Formula, System, Theory, Remark, Solution energy (taking up bixbyite Lu2O3 and giving off hexagonal La2O3) [eV per Lu], Unsigned change in vacuum-level step relative to the undoped film [eV]
free-standing 6-cation-layer film of hexagonal P-3m1 La2O3 with (0001) faces, "indexed on a 3.9 × 3.9 × 6.1 Å cell, 2×2 cell, bare, 1 Lu for La per 53 Å² cell, dopants in the middle layers", PBEsol on r²SCAN+rVV10 geometries, not checked against measurements, 0.688, 0.22